CaNb2O4 (Pbcm) by r²SCAN → calculated band gap 1.62 eV
MgSn2O3 (Pnma) by r²SCAN → energy of formation -1.84 eV/atom